First-principles data

Crystal; Case; Theory; Remark; Bond dissociation energy at 0 K [eV]
gas-phase bond fission of H3PO3 yielding PO(OH)2 + H; parent molecule: phosphonic acid; CCSD(T)//ωB97X-D3(BJ); not checked against measurements; 3.98